Pt3Zn on ZnO(0001) was studied in r2SCAN meta-GGA, where its interface energy E_int equals 1.29 J m-2.

Within r2SCAN meta-GGA, a pentatungsten trisilicide/3C-SiC(110) Schottky junction is found to have an interface energy E_int of 2.82 J m-2.